| crystal | system | method | remark | result |
|---|---|---|---|---|
| Cl substituting for Cu at the coincidence interface of Al-terminated θ-CuAl2(001) with O-terminated α-quartz SiO2(0001) | one solute atom per 1.08 nm², matched at 3:5 surface cells, rotated by 15°, SiO2 strained by 3.5% and -0.4% | DFT-r2SCAN | not checked against measurements; an idealized interface, with no sites tried inside the SiO2; the partner has distorted; a lower structure may exist; the conductor would break within itself first; the fracture surfaces are metastable; the bare oxygen-rich face may have a lower form | free-surface segregation energy from a substitutional site in bulk CuAl2 (negative if bound), solute on the CuAl2 fracture surface -3.20 eV |
| Cu substituting for Al at the metastable form of the coincidence interface of Al-terminated θ-CuAl2(001) with Ta-terminated WC-type TaN(0001) | one antisite atom per 1.08 nm², matched at 3:15 surface cells, rotated by 15°, TaN strained by 0.1% and -3.7% | DFT-r2SCAN | not checked against measurements; an idealized interface, with no sites tried inside the TaN; the clean interface may be only metastable; the host has moments that may be an artifact; the conductor would break within itself first; the fracture surfaces are metastable | free-surface segregation energy in CuAl2, antisite on the CuAl2 fracture surface, referenced to a bulk substitutional site (negative if bound) -1.01 eV |
| Cl substituting for Cu at the coincidence interface of Al-terminated θ-CuAl2(001) with TiN(001) | one solute atom per 0.72 nm², matched at 1:4 surface cells, rotated by 0°, TiN strained by 0.3% and 0.3% | DFT-r2SCAN | not checked against measurements; an idealized interface, with no sites tried inside the TiN | impurity segregation energy to the cleaved TiN face from substitutional solution in bulk CuAl2 (negative favours segregation) -3.54 eV |